First-principles data

HfO2 [Pca21], interstitial O, charge -1, spin 1/2, about C1 symmetry, nucleus: O with 3 Hf at 2.05 to 2.14 Å, 2.48 Å from the atom with the most spin; PBEsol on HSE06 geometries (remark: this charge is never the stable one; the electron may be partly the host's own); isotropic hyperfine parameter a for ¹⁷O: -4.68 MHz; ¹⁷O axial hyperfine parameter b with A∥ = a + 2b: -6.92 MHz; CQ(¹⁷O): 1.54 MHz; site spin magnetisation (Voronoi-cell integration): 0.042 electrons
bare Cu2O(111) surface, ordered monolayer of the alcohol C12H26O (R-OH → RO* + H*, R = dodecyl, H* on a surface anion), 4.84 molecules per square nanometre, with 3 in the computational cell; rev-vdW-DF2 (remark: a non-stoichiometric surface may be more stable; not every molecule is bonded to the surface; protons moved, so the layer isn't quite the equation's product; includes a rearrangement of the surface); count of tail torsion angles in the gauche state: 0 per cell; average number of bonds formed with the substrate: 0.67 per molecule; bond length ⟨r(O_mol–Cu_surf)⟩: 1.95 Å
non-crystalline In–Ga–Zn oxide with [In]:[Ga]:[Zn] = 3:1:2, O atom (neighbours In at 2.08 Å (which has 6 O), In at 2.14 Å (5 O), In at 2.15 Å (5 O), In at 2.63 Å (5 O); 2.65 Å from the defect) at an O vacancy (charge 0; the missing O was bonded to 3 In; nearest metals In at 1.8 Å, In at 1.8 Å, In at 2.1 Å, Ga at 3.6 Å and Zn at 3.7 Å); r²SCAN (remark: such values missed their lab check; a learned potential made the glass); ¹⁷O quadrupolar coupling constant C_Q: 3.51 MHz; asymmetry ηQ of the quadrupole coupling tensor: 0.42
Si, nearest-neighbor C_i–H_i pair, charge 0, spin 1/2, about C1 symmetry, nucleus: Si with 4 Si at 2.37 to 2.44 Å, 3.34 Å from the atom with the most spin; HSE06 (remark: the isotropic part lacks core polarization); ²⁹Si isotropic hyperfine coupling constant: -61.6 MHz; anisotropic part b of the silicon-29 hyperfine interaction (where A∥ = a + 2b): 2.63 MHz
CuAl2 [I4/mcm], Si_Al center, rich limits from the elemental reference phases or the onset of spontaneous vacancy formation, neglecting secondary compound phases; PBEsol on r²SCAN geometries (remark: not checked against measurements); dissolution energy of Si from bulk Si (Cu-rich): 0.00 eV; dissolution energy of Si from bulk Si (Al-rich): 0.26 eV
bare W(110) versus amorphous SiO2 with 4.1 OH per nm², initial uptake of dichlorobis(cyclopentadienyl)hafnium with no inhibitor, precursor at 10 Pa; transition-state theory on r²SCAN+rVV10 (no better than guessing on published processes) (remark: this method missed its lab check on sticking probabilities; first steps on ideal surfaces, not a film's selectivity; one patch of a glass that a learned potential made; the reference surface relaxed to a lower form; the slab has a lower form; this approach missed its lab check on selectivity; uptake on SiO2 may be too low; uptake on W(110) may be too high); log10 of the uptake selectivity for W(110) over SiO2 (ratio of rates) at 250 °C: 3.0; log10 of the uptake selectivity for W(110) over SiO2 (ratio of rates) at 350 °C: 3.6
CF4 on amorphous Si3N4 bearing NH2 and NH at 4.3 and 4.3 per nm², respectively, adsorbed as the whole molecule, 0.86 per square nanometre; r²SCAN+rVV10 (remark: one small patch, and a learned potential made the glass; the surface is metastable, as it has a lower form); net QTAIM charge of the adsorbate: -0.04 e; adsorption-induced vacuum level shift: 0.27 eV
bare Mo(110) surface, N atom (bonded to N, and to 3 Mo of the surface; one of 2 alike) of intact adsorbed N2, adsorbed at an areal density of 0.89/nm²; r²SCAN on r²SCAN+rVV10 geometries; ground-state Bader charge of N: -0.74 e; Bader charge on N in the core-hole state, including the charge of the hole: -0.87 e; Bader electrons gained by the adsorbate upon core-hole creation (overestimates the charge transfer): 0.94